DFT results

Q: What does DFT-r2SCAN give for Ga substituting for Si (5-fold site) in La2TiRh4Si3 (space group C222) (1 in 9)?
A: The cell length a is 5.891 Å, the unit-cell parameter b is 5.895 Å, the c is 10.38 Å, the mean distance between the dopant and its 5 nearest neighbours is 2.523 Å and the ΔV_atom/V_atom is 0.685 %.

Task: estimate the DFT-r2SCAN result for fluorine incorporated on the oxygen sublattice (FO) (site 4 of 8) in monoclinic HfTa2TiO8 (space group Cm, No. 8) (1 in 24).
Answer: cell length a 10.69 Å, unit-cell parameter b 3.890 Å, c 8.047 Å, mean distance between the dopant and its 3 nearest neighbours 2.181 Å and ΔV_atom/V_atom 0.286 %

Q: What does DFT-r2SCAN give for C substituting for B in NiB (space group Cmcm) (25% C)?
A: The cell length a is 3.101 Å, the unit-cell parameter b is 7.173 Å, the c is 2.860 Å, the mean distance between the dopant and its 2 nearest neighbours is 1.580 Å and the ΔV_atom/V_atom is 0.664 %.

Q: What does DFT-r2SCAN give for nitrogen incorporated on the carbon sublattice (NC) in tetragonal YRu2Zn2C (space group P4/mmm, No. 123) (1 in 4)?
A: The cell length a is 4.069 Å, the c is 5.407 Å, the mean distance between the dopant and its 4 nearest neighbours is 2.070 Å and the ΔV_atom/V_atom is -0.212 %.

Q: What does HSE06+D3 give for SnPtS2Se2 (space group Cm)?
A: The cell length a is 13.31 Å, the unit-cell parameter b is 3.667 Å, the c is 6.331 Å, the calculated density is 6.500 g/cc, the nearest-neighbor distance averaged over all atoms is 2.457 Å and the lattice parameter β (conventional cell) is 117.6 °.

Q: What does DFT-r2SCAN give for tetragonal Si4CGe3 (space group P-4m2, No. 115)?
A: The cell length a is 3.701 Å and the c is 10.58 Å.

Task: estimate the DFT-r2SCAN result for rhombohedral Cu4Zn3 (space group R-3, No. 148).
Answer: cell length a 10.87 Å and c 5.047 Å

Q: What does DFT-r2SCAN give for HfRu3C (space group R-3m)?
A: The cell length a is 5.740 Å, the c is 7.033 Å, the calculated density is 12.26 g/cc, the nearest-neighbor distance averaged over all atoms is 2.198 Å and the mean bond length at the Hf site for 12-fold coordination is 2.870 Å.

Task: estimate the DFT-PBEsol result for nickel incorporated on the silicon sublattice (NiSi) (site 4 of 6) in tetragonal Ru5Co3Ge2Si6 (space group P4mm, No. 99) (16.7% Ni).
Answer: cell length a 2.904 Å, c 22.61 Å, mean distance between the dopant and its 14 nearest neighbours 2.648 Å and ΔV_atom/V_atom -0.569 %

Q: What does r2SCAN+D3(BJ) give for Pt substituting for Se (site 1 of 3) in HfSe3 (space group P21/m) (1 in 24)?
A: The cell length a is 5.319 Å, the unit-cell parameter b is 3.725 Å, the c is 9.488 Å, the average nearest-neighbor distance at the doped site is 2.393 Å and the ΔV_atom/V_atom is -1.400 %.

Task: estimate the r2SCAN+D3(BJ) result for trigonal Nb3TeI7 (space group P3m1, No. 156).
Answer: cell length a 7.671 Å, c 6.958 Å, calculated density 6.062 g/cc, nearest-neighbor distance averaged over all atoms 2.809 Å and mean spacing of neighbouring layers 6.958 Å

Q: What does DFT-r2SCAN give for iron incorporated on the nickel sublattice (FeNi) (site 2 of 3) in orthorhombic Sr2Ni4Ga3Sn (space group C222, No. 21) (1 in 12)?
A: The cell length a is 6.094 Å, the unit-cell parameter b is 6.140 Å, the c is 9.867 Å, the mean distance between the dopant and its 4 nearest neighbours is 2.462 Å and the ΔV_atom/V_atom is 0.667 %.

Q: What does DFT-r2SCAN give for oxygen incorporated on the nitrogen sublattice (ON) in tetragonal ScInN2 (space group P-4m2, No. 115) (1 in 16)?
A: The cell length a is 3.515 Å, the c is 4.887 Å, the mean distance between the dopant and its 4 nearest neighbours is 2.189 Å and the ΔV_atom/V_atom is 0.684 %.

Q: What does DFT-HSE06 give for monoclinic Sr2CaPbS4 (space group P2/m, No. 10)?
A: The cell length a is 7.265 Å, the unit-cell parameter b is 4.201 Å and the c is 7.301 Å.

Q: What does DFT-r2SCAN give for tungsten incorporated on the vanadium sublattice (W_V) in hexagonal VB2 (25% W)?
A: The cell length a is 3.013 Å, the c is 3.070 Å, the mean distance between the dopant and its 12 nearest neighbours is 2.332 Å and the ΔV_atom/V_atom is 3.475 %.

Task: estimate the DFT-r2SCAN result for Ag substituting for Ir (6-fold site) in La3Ir7Pd2 (space group C2/m) (1 in 21).
Answer: cell length a 9.304 Å, unit-cell parameter b 5.373 Å, c 9.460 Å, mean distance between the dopant and its 6 nearest neighbours 2.784 Å and ΔV_atom/V_atom 0.535 %

Q: What does DFT-r2SCAN give for orthorhombic SnSi5CGe5 (space group Pmm2, No. 25)?
A: The cell length a is 3.822 Å, the unit-cell parameter b is 3.848 Å and the c is 16.48 Å.

Q: What does DFT-r2SCAN give for tellurium incorporated on the sulfur sublattice (TeS) (site 1 of 3) in hexagonal BeLa3AlS7 (space group P6_3, No. 173) (1 in 28)?
A: The cell length a is 10.25 Å, the c is 6.039 Å, the average nearest-neighbor distance at the doped site is 2.362 Å and the ΔV_atom/V_atom is 1.864 %.

Q: What does DFT-r2SCAN give for lead incorporated on the indium sublattice (PbIn) in tetragonal Y3Ru2In (space group P4/mmm, No. 123) (1 in 4)?
A: The cell length a is 3.461 Å, the c is 11.07 Å, the mean distance between the dopant and its 14 nearest neighbours is 3.433 Å and the ΔV_atom/V_atom is 0.701 %.

Q: What does DFT-HSE06 give for tetragonal Cd6SSe2Te3 (space group P-4m2, No. 115)?
A: The cell length a is 4.469 Å and the c is 18.87 Å.

Q: What does DFT-r2SCAN give for tetragonal LiCu2TaSe4 (space group P-42m, No. 111)?
A: The cell length a is 5.660 Å and the c is 6.253 Å.

Q: What does DFT-r2SCAN give for tetragonal Ru2Al3 (space group I4/mmm, No. 139)?
A: The cell length a is 3.076 Å and the c is 14.29 Å.

Task: estimate the DFT-r2SCAN result for Au4In (space group C2/m).
Answer: cell length a 9.361 Å, unit-cell parameter b 4.151 Å and c 6.619 Å

Q: What does DFT-r2SCAN give for niobium incorporated on the scandium sublattice (NbSc) (8-fold site) in hexagonal Sc5Ge3 (space group P6_3/mcm, No. 193) (5% Nb)?
A: The cell length a is 7.934 Å, the c is 5.842 Å, the mean distance between the dopant and its 8 nearest neighbours is 2.825 Å and the ΔV_atom/V_atom is -1.050 %.

Task: estimate the DFT-r2SCAN result for tetragonal Sr2PtNSb (space group P4/mmm, No. 123).
Answer: cell length a 5.716 Å and c 3.767 Å

Task: estimate the DFT-r2SCAN result for Sn substituting for In in Mg7In (space group Fm-3m) (1 in 8).
Answer: cell length a 8.970 Å, mean distance between the dopant and its 12 nearest neighbours 3.171 Å and ΔV_atom/V_atom -0.003 %

Task: estimate the DFT-r2SCAN result for Si substituting for P (site 1 of 2) in BaCoP2O7 (space group P-1) (1 in 12).
Answer: cell length a 5.300 Å, unit-cell parameter b 7.355 Å, c 7.615 Å, mean distance between the dopant and its 4 nearest neighbours 1.635 Å and ΔV_atom/V_atom -0.088 %

Task: estimate the DFT-r2SCAN result for O substituting for C (next to 3 Nb and 3 V) in TaNb4VC3 (space group P3m1) (1 in 12).
Answer: cell length a 3.100 Å, c 14.62 Å, mean distance between the dopant and its 6 nearest neighbours 2.155 Å and ΔV_atom/V_atom -0.204 %

Task: estimate the DFT-r2SCAN result for boron incorporated on the carbon sublattice (BC) in trigonal Mg2Ti4CN (space group P-3m1, No. 164) (1 in 4).
Answer: cell length a 3.084 Å, c 14.75 Å, mean distance between the dopant and its 6 nearest neighbours 2.158 Å and ΔV_atom/V_atom 0.979 %

Task: estimate the DFT-r2SCAN result for Sb substituting for P (next to 4 Cu and 3 Zr) in Zr2Cu2P3 (space group P-1) (1 in 12).
Answer: cell length a 3.701 Å, unit-cell parameter b 7.054 Å, c 9.355 Å, mean distance between the dopant and its 7 nearest neighbours 2.666 Å and ΔV_atom/V_atom 2.862 %

Task: estimate the DFT-r2SCAN result for rhombohedral AgCu3Ni2Sn2 (space group R-3m, No. 166).
Answer: cell length a 4.315 Å, c 21.17 Å, calculated density 9.534 g/cc, nearest-neighbor distance averaged over all atoms 2.567 Å and closest atom–atom distance 2.493 Å

Task: estimate the DFT-r2SCAN result for nickel incorporated on the copper sublattice (NiCu) in tetragonal La4CuZn (space group P4/mmm, No. 123) (1 in 4).
Answer: cell length a 3.758 Å, c 12.78 Å, mean distance between the dopant and its 8 nearest neighbours 3.064 Å and ΔV_atom/V_atom 0.147 %